{"formula": "reaction Mo(CH2CHCH2)Cp(CO)2(g) + 3/2 (CH3)2NNH2(g) → Mo(s) + 13/6 CH3CHCH2(g) + 3/2 CH3NCH2(g) + 3/2 HCN(g) + 2 CO(g)", "xc": "rev-vdW-DF2", "remark": "this method missed its lab check, putting depositions too far uphill", "ZPE-uncorrected reaction energy (electronic energies only) [eV]": 3.53, "reaction free energy at 200 °C with each gas at 1 bar [eV]": -0.71, "reaction free energy at 300 °C with each gas at 1 bar [eV]": -1.50, "reaction free energy at 400 °C with each gas at 1 bar [eV]": -2.29}
{"formula": "the reaction Ru(cod)(CO)3(g) + 11 O2(g) → Ru(s) + 8 CO2(g) + 3 CO(g) + 6 H2O(g)", "case": "cod: 1,5-cyclooctadiene", "xc": "optB88-vdW//rev-vdW-DF2", "remark": "this method missed its lab check, putting depositions too far uphill", "ZPE-uncorrected reaction energy (electronic energies only) [eV]": -43.13, "reaction free energy at 200 °C with each gas at 1 bar [eV]": -46.50, "reaction free energy at 300 °C with each gas at 1 bar [eV]": -47.20, "reaction free energy at 400 °C with each gas at 1 bar [eV]": -47.91}